## ordered In0.5Ga0.5S0.5Te0.5 in Ima2, at 3 gigapascals
hybrid DFT (HSE06) results
calculated E_g (direct): 0.529 eV

## BaMg2O8P2 in P-3
DFT (LDA) results
calculated E_g (direct): 4.760 eV